Calculated properties

compound  space group  method  calculated bandgap [eV]
MgScHfFe  No. 99  HSE06 hybrid DFT  0.0
HgInTeI  No. 156  HSE06+D3(BJ)  1.4